DFT results

According to DFT (r2SCAN), Sc₂YO₄ in #6 has a magnetic moment of 0.02 μB/atom.

At the r2SCAN+U level, TlFeO₄C in #189 shows a volume of 13.1 Å³/atom.